DFT results

| Compound | Functional | Shortest Sc-C distance (centre to ligand) [Å] | Longest Sc-C distance (centre to ligand) [Å] | Sc-F distance (centre to ligand) [Å] | Intrinsic atomic orbital charge on the central Sc [e] | Bader charge on the central Sc [e] |
|---|---|---|---|---|---|---|
| gaseous ScCp2F | PBE0-D3(BJ) | 2.464 | 2.491 | 1.870 | 1.42 | 1.93 |